Simulation summary

CaLaRhCu (Amm2, #38) / DFT (r2SCAN) / states at the Fermi level per eV per atom of its element (Ca 3d) 0.40 / states at the Fermi level per eV per atom of its element (La 5d) 0.79 / states at the Fermi level per eV per atom of its element (La 4f) 0.086 / states at the Fermi level per eV per atom of its element (Rh 4d) 0.28 / states at the Fermi level per eV per atom of its element (Cu 3d) 0.055
Cu3AgAl2 (C2/c) / DFT (r2SCAN) / states at the Fermi level per eV per atom of its element (Cu 3d) 0.056 / states at the Fermi level per eV per atom of its element (Ag 4d) 0.044 / states at the Fermi level per eV per atom of its element (Al 3p) 0.30
La8As4P3S (R-3m, #166) / r2SCAN+rVV10 / states at the Fermi level per eV per atom of its element (La 5d) 0.27 / states at the Fermi level per eV per atom of its element (La 4f) 0.029 / states at the Fermi level per eV per atom of its element (As 4s) 0.00 / states at the Fermi level per eV per atom of its element (As 4p) 0.053 / states at the Fermi level per eV per atom of its element (P 3p) 0.051 / states at the Fermi level per eV per atom of its element (S 3p) 0.023
Sr3Ca4Sn3N2 (Cmmm, #65) / DFT (r2SCAN) / states at the Fermi level per eV per atom of its element (Sr 4d) 0.12 / states at the Fermi level per eV per atom of its element (Ca 3d) 0.058 / states at the Fermi level per eV per atom of its element (Sn 5s) 0.036 / states at the Fermi level per eV per atom of its element (Sn 5p) 0.24 / states at the Fermi level per eV per atom of its element (N 2p) 0.038
Pt2CrAl (P4/mmm, #123) / DFT (r2SCAN) / states at the Fermi level per eV per atom of its element (Pt 5d) 0.21 / states at the Fermi level per eV per atom of its element (Cr 3d) 0.38 / states at the Fermi level per eV per atom of its element (Al 3p) 0.12
RhCuGa2 (Cmme, #67) / DFT (r2SCAN) / states at the Fermi level per eV per atom of its element (Rh 4d) 0.20 / states at the Fermi level per eV per atom of its element (Cu 3d) 0.019 / states at the Fermi level per eV per atom of its element (Ga 4s) 0.022 / states at the Fermi level per eV per atom of its element (Ga 4p) 0.071
LaYAu2Ge2 (P3m1, #156) / DFT (r2SCAN) / states at the Fermi level per eV per atom of its element (La 5d) 0.28 / states at the Fermi level per eV per atom of its element (La 4f) 0.036 / states at the Fermi level per eV per atom of its element (Y 4d) 0.31 / states at the Fermi level per eV per atom of its element (Au 5d) 0.022 / states at the Fermi level per eV per atom of its element (Ge 4s) 0.005 / states at the Fermi level per eV per atom of its element (Ge 4p) 0.067
CeGa2Al2 (I4/mmm, #139) / DFT (r2SCAN) / states at the Fermi level per eV per atom of its element (Ce 5d) 0.65 / states at the Fermi level per eV per atom of its element (Ce 4f) 0.82 / states at the Fermi level per eV per atom of its element (Ga 4s) 0.097 / states at the Fermi level per eV per atom of its element (Ga 4p) 0.27 / states at the Fermi level per eV per atom of its element (Al 3p) 0.14
CmPt2Sn (P63/mmc, #194) / DFT (r2SCAN) / states at the Fermi level per eV per atom of its element (Cm 6d) 0.46 / states at the Fermi level per eV per atom of its element (Cm 5f) 0.075 / states at the Fermi level per eV per atom of its element (Pt 5d) 0.20 / states at the Fermi level per eV per atom of its element (Sn 5s) 0.038 / states at the Fermi level per eV per atom of its element (Sn 5p) 0.54
ScRhPdBi (F-43m, #216) / DFT (r2SCAN) / states at the Fermi level per eV per atom of its element (Sc 3d) 0.48 / states at the Fermi level per eV per atom of its element (Rh 4d) 0.65 / states at the Fermi level per eV per atom of its element (Pd 4d) 0.30 / states at the Fermi level per eV per atom of its element (Bi 6s) 0.097 / states at the Fermi level per eV per atom of its element (Bi 6p) 0.47
Ta3V3Sn2 (R32, #155) / DFT (r2SCAN) / states at the Fermi level per eV per atom of its element (Ta 5d) 0.90 / states at the Fermi level per eV per atom of its element (V 3d) 1.42 / states at the Fermi level per eV per atom of its element (Sn 5s) 0.012 / states at the Fermi level per eV per atom of its element (Sn 5p) 0.15
Co2Mn3Cr3O16 (Cm, #8) / r2SCAN+U / states at the Fermi level per eV per atom of its element (Co 3d) 0.19 / states at the Fermi level per eV per atom of its element (Mn 3d) 0.066 / states at the Fermi level per eV per atom of its element (Cr 3d) 0.84 / states at the Fermi level per eV per atom of its element (O 2p) 0.21
CsEuF3 (Pm-3m) / DFT (r2SCAN) / states at the Fermi level per eV per atom of its element (Eu 5d) 0.001 / states at the Fermi level per eV per atom of its element (Eu 4f) 0.64 / states at the Fermi level per eV per atom of its element (F 2p) 0.003
RhGaGe (Ima2, #46) / DFT (r2SCAN) / states at the Fermi level per eV per atom of its element (Rh 4d) 0.40 / states at the Fermi level per eV per atom of its element (Ga 4s) 0.073 / states at the Fermi level per eV per atom of its element (Ga 4p) 0.26 / states at the Fermi level per eV per atom of its element (Ge 4s) 0.060 / states at the Fermi level per eV per atom of its element (Ge 4p) 0.38
Ag4Se2S (C2/m) / DFT (r2SCAN) / states at the Fermi level per eV per atom of its element (Ag 4d) 0.049 / states at the Fermi level per eV per atom of its element (Se 4p) 0.25 / states at the Fermi level per eV per atom of its element (S 3p) 0.19
La6GeBi2Te3 (C2/m, #12) / r2SCAN+rVV10 / states at the Fermi level per eV per atom of its element (La 5d) 0.57 / states at the Fermi level per eV per atom of its element (La 4f) 0.086 / states at the Fermi level per eV per atom of its element (Ge 4s) 0.001 / states at the Fermi level per eV per atom of its element (Ge 4p) 0.089 / states at the Fermi level per eV per atom of its element (Bi 6s) 0.002 / states at the Fermi level per eV per atom of its element (Bi 6p) 0.086
LaBi2O4Se (P4/mmm) / DFT (r2SCAN) / states at the Fermi level per eV per atom of its element (La 5d) 0.015 / states at the Fermi level per eV per atom of its element (La 4f) 0.008 / states at the Fermi level per eV per atom of its element (Bi 6s) 0.060 / states at the Fermi level per eV per atom of its element (Bi 6p) 0.033 / states at the Fermi level per eV per atom of its element (O 2p) 0.071 / states at the Fermi level per eV per atom of its element (Se 4p) 0.90
Ti4Ni3Ga (R-3m, #166) / DFT (r2SCAN) / states at the Fermi level per eV per atom of its element (Ti 3d) 1.38 / states at the Fermi level per eV per atom of its element (Ni 3d) 0.66 / states at the Fermi level per eV per atom of its element (Ga 4s) 0.030 / states at the Fermi level per eV per atom of its element (Ga 4p) 0.24
Ca2LaGaO (P4/mmm) / DFT (r2SCAN) / states at the Fermi level per eV per atom of its element (Ca 3d) 0.18 / states at the Fermi level per eV per atom of its element (La 5d) 0.29 / states at the Fermi level per eV per atom of its element (La 4f) 0.023 / states at the Fermi level per eV per atom of its element (Ga 4s) 0.001 / states at the Fermi level per eV per atom of its element (Ga 4p) 0.095 / states at the Fermi level per eV per atom of its element (O 2p) 0.002
Ba2GeSe (Cmcm, #63) / r2SCAN+rVV10 / states at the Fermi level per eV per atom of its element (Ba 5d) 0.32 / states at the Fermi level per eV per atom of its element (Ge 4s) 0.018 / states at the Fermi level per eV per atom of its element (Ge 4p) 0.13 / states at the Fermi level per eV per atom of its element (Se 4p) 0.013
Ca3AuSn2 (P4/mmm, #123) / DFT (r2SCAN) / states at the Fermi level per eV per atom of its element (Ca 3d) 0.35 / states at the Fermi level per eV per atom of its element (Au 5d) 0.041 / states at the Fermi level per eV per atom of its element (Sn 5s) 0.060 / states at the Fermi level per eV per atom of its element (Sn 5p) 0.47
Mg2Ni2Zn (Immm, #71) / DFT (r2SCAN) / states at the Fermi level per eV per atom of its element (Ni 3d) 0.47 / states at the Fermi level per eV per atom of its element (Zn 3d) 0.012
LaRhIrGe2 (P4/nmm, #129) / DFT (r2SCAN) / states at the Fermi level per eV per atom of its element (La 5d) 0.70 / states at the Fermi level per eV per atom of its element (La 4f) 0.091 / states at the Fermi level per eV per atom of its element (Rh 4d) 0.43 / states at the Fermi level per eV per atom of its element (Ir 5d) 0.54 / states at the Fermi level per eV per atom of its element (Ge 4s) 0.056 / states at the Fermi level per eV per atom of its element (Ge 4p) 0.38
CrCoIr6 (P4/mmm, #123) / DFT (r2SCAN) / states at the Fermi level per eV per atom of its element (Cr 3d) 0.75 / states at the Fermi level per eV per atom of its element (Co 3d) 1.00 / states at the Fermi level per eV per atom of its element (Ir 5d) 0.66
Ca2Cu2Si (C2/c, #15) / DFT (r2SCAN) / states at the Fermi level per eV per atom of its element (Ca 3d) 0.28 / states at the Fermi level per eV per atom of its element (Cu 3d) 0.045 / states at the Fermi level per eV per atom of its element (Si 3p) 0.17
Pd2Bi (Cmcm) / DFT (r2SCAN) / states at the Fermi level per eV per atom of its element (Pd 4d) 0.34 / states at the Fermi level per eV per atom of its element (Bi 6s) 0.098 / states at the Fermi level per eV per atom of its element (Bi 6p) 0.52
La4GeSb2Te (P2/m, #10) / r2SCAN+rVV10 / states at the Fermi level per eV per atom of its element (La 5d) 0.13 / states at the Fermi level per eV per atom of its element (La 4f) 0.026 / states at the Fermi level per eV per atom of its element (Ge 4s) 0.001 / states at the Fermi level per eV per atom of its element (Ge 4p) 0.25 / states at the Fermi level per eV per atom of its element (Sb 5s) 0.001 / states at the Fermi level per eV per atom of its element (Sb 5p) 0.091
TiCo4In (F-43m, #216) / DFT (r2SCAN) / states at the Fermi level per eV per atom of its element (Ti 3d) 1.19 / states at the Fermi level per eV per atom of its element (Co 3d) 1.38 / states at the Fermi level per eV per atom of its element (In 5s) 0.029 / states at the Fermi level per eV per atom of its element (In 5p) 0.70
Mg2Ag2Al (Immm, #71) / DFT (r2SCAN) / states at the Fermi level per eV per atom of its element (Ag 4d) 0.040 / states at the Fermi level per eV per atom of its element (Al 3p) 0.47
SrNb7O9 (P4/mmm) / DFT (r2SCAN) / states at the Fermi level per eV per atom of its element (Sr 4d) 0.030 / states at the Fermi level per eV per atom of its element (Nb 4d) 0.46 / states at the Fermi level per eV per atom of its element (O 2p) 0.037
Ti2CuZn (P4/mmm, #123) / DFT (r2SCAN) / states at the Fermi level per eV per atom of its element (Ti 3d) 1.02 / states at the Fermi level per eV per atom of its element (Cu 3d) 0.18 / states at the Fermi level per eV per atom of its element (Zn 3d) 0.011
chromium monoarsenide (P63/mmc, #194) / DFT (r2SCAN) / states at the Fermi level per eV per atom of its element (Cr 3d) 0.48 / states at the Fermi level per eV per atom of its element (As 4s) 0.015 / states at the Fermi level per eV per atom of its element (As 4p) 0.13